Calculated properties

Calculations on a free-standing (110)-cut membrane of rutile-structured GeO₂ (P42/mnm) comprising 4 cationic layers (2×1 cell, with 4 H2O taken up on each face per 36 Å² cell) with one-shot HSE06 on r²SCAN+rVV10 orbitals and geometries (remark: not checked against measurements; some molecules are loosely bound and turn easily; sensitive to the arrangement of H) yield an IP − IP_bare (each from the bulk valence band edge and averaged over both faces) of -2.20 eV.
With ωB97M-V//r²SCAN+rVV10, we obtain for the reaction Mo(C6H6)2 → Mo(C6H6)* + C6H6 on amorphous SiO₂ with a methylated surface, used as a model of SiOCH, having 2.8 Si-CH₃ and 1.4 OH per square nanometer (1.45 nm² cell) (remark: r2SCAN+rVV10 missed its lab check on barriers; a lower path may exist; from a constrained structure, not a true saddle; one patch of a glass that a learned potential made; the slab may have a lower form) a ΔE‡ (from the adsorbed state) of 1.58 eV.